Simulation summary

formula  case  theory  remark  result
O-deficient monoclinic Hf₀.₅Zr₀.₅O₂ (P21/c) with 1.56% of O sites vacant and uncompensated  on a (001) polar-phase template at +2% epitaxial strain, in its own energetically favored orientation, one Hf₁₆Zr₁₆O₆₃ quasirandom configuration  r2SCAN+rVV10  not checked against measurements  energy relative to the polar Pca21 film -63.2 meV per formula unit
OH/NH-terminated β-Si₃N₄(0001) with 6.0 OH nm⁻² and 6.0 NH nm⁻²  F atom (bonded to W; one of 5 alike) of intact adsorbed WF6, surface coverage 0.67 nm⁻²  HSE06 ΔSCF on r2SCAN+rVV10 geometries  not checked against measurements; the surface is metastable, as it has a lower form; a bond of the surface opens; less sure, as electrons probably drifted into a level that the hole pulls down  core-level F 1s binding-energy shift (relative to F bonded to W in gaseous WF6) -2.65 eV
a free-standing (011) film of 5 cation layers cut from polar orthorhombic (Pmn21) HfO2  indexed on a 3.4 × 5.1 × 3.8 Å cell, at -3% biaxial strain, bare, faces named by its polarization as cut  r2SCAN+rVV10  not checked against measurements; the film left that phase as it relaxed, and what it became depends on the search  mean bond length in cation layer 1 (counted from the polarization's positive face) 2.096 Å; mean bond length in cation layer 2 (counted from the polarization's positive face) 2.102 Å; mean bond length in cation layer 3 (counted from the polarization's positive face) 2.101 Å; mean bond length in cation layer 4 (counted from the polarization's positive face) 2.102 Å; mean bond length in cation layer 5 (counted from the polarization's positive face) 2.096 Å
polar orthorhombic (Pca21) HfO2 with Gd on 6.25% of the cation sites and compensating vacancies on 1.56% of the O sites  (001) film at +2% biaxial strain, one quasi-random Hf30Gd2O63 cell, uniform polarization reversal with oxygen crossing the cation planes, through Pbcm  r2SCAN+rVV10  not checked against measurements  switching barrier 164.9 meV per formula unit; energy of the reversed state relative to the start, with the dopants left in place 4.7 meV per formula unit; spontaneous polarization (half the charge switched along c) 69.5 μC/cm²